Relaxed structures from a DFT study of interstitial O near the interface of Al2O3 on Al0.25Ga0.75N(0001)

They can include metastable forms and reference structures, such as a clean host or a free molecule. Learned potentials proposed many of the starting structures, and made any amorphous part.

A periodic cell (Al142Ga112H8N150O159, charge -1, net moment 1 μB), relaxed in HSE06:
571
Lattice="11.037 11.47 0 -11.92 11.47 0 -0.3357 -0.4538 23.5157" pbc="T T T"
N -8.43 12.354 0.001
N 3.047 12.357 0.019
N -6.34 14.646 0.021
N 5.131 14.65 0.044
N 0.36 21.554 0.048
N 2.527 4.005 0.097
N -0.539 4.802 0.082
N -3.64 5.495 0.07
N 0.799 10.096 0.065
N 8.27 13.868 0.138
N 2.085 15.468 0.125
N -0.971 16.266 0.12
N -4.079 16.966 0.068
N 0.347 1.682 0.171
N 4.712 6.3 0.184
N -4.56 8.593 0.189
N 6.917 8.596 0.183
N -0.087 13.154 0.207
N -3.197 13.868 0.154
N 4.267 17.76 0.207
N 1.735 7.095 0.259
N -1.439 7.847 0.322
N -7.533 9.33 0.253
N 3.947 9.334 0.255
N -2.366 10.922 0.329
N 9.101 10.921 0.31
N -5.385 11.633 0.315
N 6.088 11.635 0.32
N 1.293 18.549 0.28
N -1.883 19.316 0.323
Ga -1.015 3.017 0.717
Al -6.748 12.929 0.714
Al 4.728 12.929 0.732
Ga 1.739 13.649 0.729
Ga -9.744 13.652 0.689
Ga -4.573 15.189 0.684
Ga 6.903 15.188 0.69
Ga -7.592 15.942 0.729
Ga 1.208 5.27 0.762
Ga -1.908 6.001 0.804
Ga -4.942 6.764 0.784
Al 3.484 7.576 0.84
Ga -8.916 10.625 0.751
Ga 2.563 10.625 0.762
Ga -0.525 11.341 0.811
Ga -1.446 14.477 0.756
Ga 3.876 15.934 0.771
Ga 0.778 16.724 0.809
Ga -2.352 17.472 0.809
Ga -5.386 18.237 0.775
Al 3.043 19.043 0.847
Ga -0.089 19.819 0.846
Ga -0.974 22.801 0.769
Ga 0.354 8.355 0.852
Ga -2.812 9.092 0.9
Ga 8.662 9.095 0.895
Al -5.814 9.837 0.86
Al 5.663 9.838 0.865
Al -3.639 12.189 0.883
Al 7.837 12.192 0.876
N -0.983 2.985 2.659
N 4.339 4.501 2.674
N 1.219 5.324 2.705
N -4.959 6.798 2.738
N 6.52 6.801 2.73
N 3.393 7.559 2.727
N -5.819 9.892 2.744
N 5.656 9.891 2.75
N -8.931 10.672 2.716
N 2.547 10.669 2.723
N -6.753 12.866 2.659
N 4.725 12.864 2.675
N -9.778 13.647 2.659
N 1.708 13.639 2.704
N -1.409 14.44 2.708
N -4.524 15.195 2.682
N 6.951 15.196 2.688
N 3.87 15.959 2.73
N 2.953 19.029 2.732
N -0.986 22.817 2.699
N -1.869 6.013 2.759
N 0.389 8.311 2.791
N -2.756 9.089 2.816
N 8.718 9.088 2.81
N -0.535 11.372 2.753
N -3.684 12.153 2.762
N 7.797 12.156 2.754
N 0.794 16.771 2.761
N -2.313 17.483 2.762
N -0.052 19.771 2.785
Ga 2.557 4.021 3.24
Ga 0.323 1.684 3.259
Ga 4.75 6.284 3.345
Ga -7.612 9.366 3.339
Ga 3.863 9.363 3.349
Al -5.425 11.654 3.337
Al 6.06 11.654 3.339
Al -8.485 12.414 3.307
Al 2.999 12.399 3.34
Ga -6.287 14.667 3.309
Ga 5.196 14.663 3.324
Ga 2.105 15.445 3.348
Ga -0.525 4.744 3.375
Ga -3.646 5.5 3.36
Al 1.675 7.043 3.374
Ga -1.411 7.802 3.385
Ga -4.527 8.578 3.407
Ga 6.949 8.577 3.406
Ga 0.805 10.114 3.401
Ga -2.319 10.887 3.394
Ga 9.157 10.888 3.384
Ga -0.08 13.168 3.357
Ga -3.191 13.947 3.354
Ga 8.296 13.95 3.358
Ga -0.975 16.218 3.382
Ga -4.095 16.973 3.355
Ga 4.309 17.752 3.354
Al 1.237 18.515 3.375
Ga -1.856 19.277 3.38
Ga 0.357 21.585 3.377
N 2.571 4.022 5.144
N 0.287 1.69 5.172
N 6.08 11.648 5.239
N -5.414 11.651 5.239
N -8.559 12.465 5.237
N -2.677 2.479 5.316
N -0.538 4.698 5.334
N -3.662 5.539 5.312
N -6.681 6.308 5.31
N 4.793 6.312 5.302
N 1.661 7.027 5.272
N -1.44 7.832 5.334
N -7.612 9.368 5.282
N 3.837 9.383 5.298
N -10.693 10.113 5.316
N 0.824 10.125 5.345
N -2.309 10.836 5.345
N 9.165 10.837 5.335
N 2.962 12.366 5.257
N -0.131 13.192 5.314
N -3.141 13.946 5.313
N -6.274 14.684 5.267
N 5.208 14.681 5.281
N 2.102 15.445 5.3
N -0.995 16.176 5.341
N -4.113 17.011 5.309
N 1.222 18.506 5.275
N -1.89 19.304 5.331
N -4.485 8.557 5.357
N 6.986 8.557 5.356
Al 2.019 2.288 5.632
Ga -0.092 -0.062 5.932
Ga -4.049 3.725 5.923
Ga 4.3 4.496 5.865
Ga -1.861 6.012 5.923
Al -4.942 6.799 5.911
Al 6.522 6.801 5.909
Ga -8.047 7.575 5.913
Ga 3.42 7.572 5.916
Ga 0.354 8.316 5.942
Al -2.738 9.079 5.932
Al 8.733 9.088 5.929
Ga -5.838 9.865 5.918
Ga 5.63 9.866 5.912
Al 2.551 10.627 5.925
Ga -8.935 10.657 5.93
Ga -3.64 12.149 5.92
Ga 7.849 12.158 5.924
Ga -6.763 12.911 5.903
Ga 4.736 12.896 5.901
Ga 1.654 13.66 5.946
Al -1.419 14.428 5.946
Ga -4.514 15.202 5.919
Ga 3.882 15.97 5.891
Ga 0.78 16.723 5.95
Ga -2.322 17.495 5.92
Ga -0.101 19.796 5.939
Al -0.92 2.943 5.973
Ga 1.243 5.214 5.977
Ga -0.531 11.386 5.961
O 1.446 2.872 7.157
N 4.222 4.449 7.811
N -4.944 6.8 7.8
N 6.517 6.794 7.797
N -2.72 9.097 7.828
N 8.756 9.106 7.824
N 2.571 10.606 7.826
N 3.825 15.956 7.832
N -0.031 -0.015 7.893
N -1.038 2.907 7.893
N -4.056 3.699 7.877
N -1.867 6.016 7.865
N -8.04 7.594 7.866
N 3.43 7.619 7.871
N 0.346 8.333 7.891
N -5.881 9.862 7.868
N 5.585 9.871 7.859
N -8.882 10.551 7.876
N -0.491 11.426 7.918
N -3.611 12.172 7.878
N 7.838 12.173 7.884
N -6.714 12.879 7.854
N 4.718 12.91 7.853
N 1.617 13.698 7.924
N -1.423 14.38 7.857
N -4.498 15.164 7.872
N 0.806 16.697 7.926
N -2.308 17.483 7.862
N -0.091 19.797 7.889
N 1.239 5.288 7.963
Ga -6.714 6.28 8.416
Ga 4.728 6.261 8.407
Ga -4.506 8.606 8.442
Ga 6.96 8.611 8.432
Ga -6.323 14.69 8.448
Ga 5.182 14.699 8.442
Al 0.396 1.745 8.529
Al -2.748 2.446 8.481
Al 2.492 3.878 8.466
Ga -0.574 4.718 8.509
Ga -3.634 5.516 8.471
Ga 1.672 7.066 8.532
Ga -1.414 7.79 8.507
Al -7.598 9.326 8.486
Al 3.86 9.369 8.468
Ga 0.813 10.1 8.537
Ga -2.268 10.882 8.495
Ga 9.218 10.907 8.49
Ga -5.372 11.643 8.509
Ga 6.062 11.654 8.5
Ga 2.956 12.388 8.509
Al -0.112 13.164 8.54
Al -3.174 13.922 8.457
Al 2.128 15.44 8.479
Ga -1.017 16.193 8.502
Ga -4.089 16.988 8.463
Ga 1.235 18.526 8.507
Ga -1.863 19.269 8.5
Ga -10.669 10.118 8.552
Ga -8.352 12.226 8.655
N -9.681 13.485 8.816
N -6.703 6.264 10.338
N 4.773 6.277 10.33
N -3.139 13.945 10.34
N -2.729 2.464 10.367
N -3.67 5.535 10.424
N -4.533 8.692 10.377
N 6.94 8.694 10.367
N -7.609 9.376 10.381
N 3.855 9.41 10.368
N -2.246 10.88 10.442
N 9.216 10.876 10.436
N -6.318 14.734 10.389
N 5.157 14.735 10.381
N 2.208 15.451 10.392
N -4.107 17.007 10.413
N -1.857 19.228 10.449
N 2.655 4.052 10.456
N -0.615 4.7 10.491
N 1.686 7.046 10.512
N -1.415 7.761 10.457
N -10.625 10.047 10.52
N 0.855 10.052 10.505
N -5.414 11.661 10.475
N 6.015 11.668 10.462
N 2.927 12.362 10.481
N -0.136 13.158 10.494
N -1.045 16.172 10.475
N 1.251 18.495 10.482
N 0.242 1.669 10.576
N -8.435 12.264 10.643
Ga 2.105 2.208 10.945
Ga -4.081 3.716 10.928
Ga 1.226 5.206 10.923
Ga 6.501 6.865 10.949
Ga -4.517 15.189 10.915
Ga 0.789 16.67 10.891
Al 4.373 4.567 11.002
Ga -4.972 6.863 10.964
Ga -7.979 7.572 10.978
Ga 3.494 7.588 10.974
Ga -2.724 9.107 10.995
Ga 8.749 9.108 10.989
Al -5.877 9.901 11.003
Al 5.595 9.901 10.983
Ga 4.686 12.977 11.027
Al -1.461 14.408 11.04
Al 3.94 16.023 10.99
Al -1.04 2.928 11.061
Al 2.558 10.6 11.111
Ga 7.841 12.145 11.06
Ga -3.607 12.156 11.057
Ga -6.732 12.974 11.096
Ga 1.646 13.7 11.062
Ga -0.104 19.73 11.143
Ga -1.939 6.009 11.178
Ga 0.338 8.265 11.156
Al -8.912 10.543 11.177
Ga -11.986 11.307 11.2
Ga -0.491 11.291 11.181
Ga -2.384 17.484 11.166
H 7.858 12.131 12.601
H -3.547 12.207 12.596
O 6.602 7.344 12.718
O -4.886 7.36 12.728
O -6.164 9.909 12.742
O 5.335 9.895 12.726
O 0.714 16.46 12.724
O 1.085 4.969 12.761
O -7.609 7.467 12.784
O 3.876 7.469 12.78
O -2.414 8.979 12.822
O 4.303 13.494 12.85
O -4.565 14.854 12.757
O 6.896 14.85 12.766
O -7.162 16.241 12.768
O 4.291 16.227 12.757
O -2.851 20.426 12.816
O -1.083 2.979 12.896
O 2.599 10.793 12.911
O -7.114 13.495 12.898
O -1.505 14.452 12.869
O 1.918 2.394 12.987
O -2.486 6.134 13.016
O -8.912 10.702 12.971
O -0.234 10.737 12.992
O 1.443 13.898 12.99
O -2.914 17.585 13.006
O -0.207 19.343 13.048
O -0.694 22.187 13.006
O 0.225 7.887 13.062
Al -3.764 19.118 13.549
Al 0.562 3.456 13.625
Al -3.328 7.671 13.558
Al -6.205 14.881 13.645
Al 5.254 14.856 13.633
Al -6.167 8.291 13.701
Al 5.322 8.28 13.689
Al 0.081 15.025 13.664
Al -2.716 2.872 13.771
Al 3.985 6.032 13.812
Al 0.813 6.371 13.798
Al 4.175 10.723 13.829
Al -3.15 14.327 13.751
Al 3.55 17.5 13.808
Al 0.396 17.844 13.786
Al -0.905 9.208 13.941
Al -7.326 10.727 13.868
Al -1.348 20.664 13.942
Al -8.56 13.627 13.977
Al 2.892 13.629 13.983
Al -10.339 11.137 14.191
Al 1.144 11.161 14.194
O -3.22 12.76 14.629
O 8.253 12.761 14.626
O -0.807 16.846 14.609
O -0.398 5.493 14.691
O 2.396 6.169 14.664
O 1.965 17.634 14.66
Al -2.169 5.739 14.806
O -4.524 8.57 14.762
O 6.968 8.557 14.751
O -6.351 11.846 14.838
O 5.104 11.868 14.812
Al -2.587 17.183 14.791
O -6.375 6.772 14.92
O 5.106 6.776 14.917
O -7.233 9.291 14.887
O 4.246 9.299 14.866
O -7.763 15.011 14.858
O 3.713 14.997 14.852
O -1.944 7.641 15.008
O -8.783 12.148 14.992
O 2.657 12.165 15.001
O -2.332 19.076 14.992
O 0.453 0.804 15.065
O -2.45 3.981 15.071
O 0.752 9.664 15.135
O -1.994 10.208 15.113
O 9.477 10.197 15.114
O 0.002 12.281 15.066
O -5.214 14.387 15.099
O 6.256 14.386 15.094
O -2.881 15.431 15.057
O 0.297 21.113 15.139
Al 9.734 11.919 15.248
Al -1.748 11.925 15.265
O 0.79 3.368 15.382
Al -4.861 12.557 15.443
Al 6.606 12.556 15.431
O 0.397 14.828 15.401
O -4.395 17.321 15.535
O -3.967 5.859 15.554
Al -3.46 9.54 15.835
Al 8.009 9.54 15.832
Al -4.976 7.247 16.014
Al 6.51 7.237 16.005
Al -3.977 4.145 16.196
Al -4.405 15.612 16.192
Al -0.147 4.755 16.334
Al -0.567 16.213 16.33
Al 2.338 6.33 16.438
O -4.182 11.016 16.412
O 7.269 11.007 16.397
Al -7.39 12.219 16.361
Al 4.072 12.218 16.351
Al 1.911 17.809 16.43
Al 0.541 1.941 16.551
Al -7.456 9.021 16.573
Al 4.019 9.018 16.553
Al 0.112 13.405 16.559
Al -7.553 15.328 16.597
Al 3.915 15.324 16.595
O -8.972 8.091 16.744
O 2.499 8.09 16.733
O -1.169 1.282 16.773
Al 0.986 9.118 16.781
O -1.602 12.754 16.789
O -2.177 17.166 16.829
Al 0.54 20.572 16.78
O -1.758 5.714 16.868
Al -1.862 7.489 16.93
O 0.301 17.597 16.895
Al -2.284 18.945 16.91
O 0.757 6.082 16.977
O -3.513 8.195 17.005
O -5.755 12.802 17.045
O 5.709 12.798 17.031
O -3.939 19.647 16.981
O -8.092 13.732 17.142
O 3.378 13.73 17.139
O -6.178 7.936 17.233
O 5.304 7.942 17.221
O -5.977 15.888 17.244
O 5.488 15.881 17.243
O 3.289 5.115 17.299
O -0.673 8.773 17.309
O -7.522 10.656 17.307
O 3.948 10.653 17.292
O 2.831 16.578 17.297
O -1.119 20.241 17.31
O -0.22 3.411 17.553
O -0.646 14.882 17.557
O -2.993 3.7 17.68
O -3.419 15.173 17.675
Al -1.869 2.383 17.948
Al 6.723 11.749 17.92
Al -4.742 11.751 17.933
O -10.418 12.803 17.996
O 1.068 12.8 18.003
Al -2.302 13.854 17.96
O -9.916 9.804 18.362
O 1.569 9.81 18.365
Al -2.409 5.245 18.573
O 8.045 12.568 18.639
Al -2.837 16.716 18.565
O -3.426 12.576 18.657
Al -8.649 13.708 18.818
Al 2.818 13.704 18.814
O -1.755 7.148 18.897
Al 5.063 7.585 18.943
O -2.197 18.587 18.874
Al -6.416 7.581 18.954
Al -1.203 9.197 18.992
Al -1.646 20.674 18.983
O -5.573 10.703 19.088
O 5.898 10.702 19.078
Al -10.404 11.387 19.094
Al 1.077 11.386 19.105
Al -6.028 16.019 19.064
Al 5.44 16.016 19.061
O 2.105 3.592 19.214
Al 2.925 5.223 19.24
O -2.795 10.023 19.228
O 8.679 10.017 19.217
Al -7.393 10.57 19.213
Al 4.079 10.571 19.207
O -0.633 10.918 19.188
O 1.66 15.061 19.22
Al 2.483 16.687 19.249
O -1.079 22.39 19.184
Al 0.273 3.361 19.327
O 4.651 5.923 19.316
O -7.739 8.732 19.263
O 3.741 8.735 19.261
Al -0.166 14.835 19.34
O 4.201 17.39 19.313
O 1.697 6.572 19.387
O 1.244 18.032 19.366
O -0.93 2.061 19.479
O -0.847 4.844 19.511
Al 1.947 8.373 19.534
O -8.526 11.994 19.467
O 2.954 11.996 19.47
O -1.361 13.531 19.488
O -7.132 14.665 19.534
O 4.333 14.668 19.535
O -1.276 16.313 19.502
Al 1.502 19.836 19.524
O -3.961 5.127 19.581
Al -2.072 11.858 19.57
Al 9.399 11.86 19.559
O -4.387 16.59 19.581
Al -0.176 6.579 19.687
Al -4.371 9.601 19.728
Al 7.101 9.6 19.717
Al -0.625 18.042 19.694
O -4.991 8.014 19.817
O 6.492 8.009 19.802
O 0.13 8.437 19.963
O -0.322 19.897 19.958
O -10.339 11.121 21.011
O 1.139 11.129 21.021
O 0.539 3.525 21.206
O 3.046 5.034 21.166
O -7.497 10.528 21.185
O 3.981 10.535 21.189
O -5.205 13.474 21.216
O 6.253 13.467 21.214
O 0.1 14.999 21.223
O 2.597 16.506 21.18
O -9.43 8.587 21.342
O -2.632 11.996 21.296
O 8.832 11.996 21.28
O 2.051 8.6 21.352
O -8.521 13.668 21.416
O 2.955 13.67 21.432
Al -6.696 14.323 21.417
Al 4.77 14.324 21.422
O -6.129 16.15 21.416
O 5.341 16.146 21.426
O -2.563 3.763 21.465
Al -3.9 5.044 21.523
O -0.664 6.294 21.451
O -4.249 9.672 21.5
O 7.217 9.675 21.488
Al -8.742 11.841 21.537
O -2.988 15.236 21.481
Al -4.333 16.514 21.518
O -1.111 17.757 21.459
O -3.468 6.84 21.611
O -6.663 7.556 21.602
O 4.817 7.567 21.591
O -1.461 9.197 21.621
Al 0.473 9.521 21.63
Al 2.737 11.844 21.551
O -3.911 18.313 21.607
O -1.91 20.665 21.613
Al 0.031 20.984 21.619
Al 2.234 3.554 21.73
Al -0.9 4.469 21.68
Al -1.333 15.935 21.718
Al 4.465 5.818 21.832
Al -4.86 7.99 21.761
Al 6.616 7.992 21.754
Al -3.592 13.507 21.774
Al 7.87 13.506 21.762
Al 1.792 15.023 21.757
Al -7.812 8.922 21.902
Al 3.671 8.93 21.907
Al 4.019 17.28 21.856
Al -1.855 7.458 22.011
Al -2.737 10.392 22.026
Al 8.729 10.392 22.01
Al -2.301 18.928 22.012
H 0.002 1.209 22.667
H -0.428 12.678 22.703
H 1.372 6.685 22.757
H -5.687 11.157 22.807
H 5.778 11.16 22.812
H 0.928 18.115 22.777
